DFT results

* HfSnO4 [#65]: HSE06 hybrid DFT calculated energy band gap 4.12 eV
* Nb2CrMn [#225], under uniaxial strain of -2% in the [001] direction: HISS volume 14.1 Å³ per atom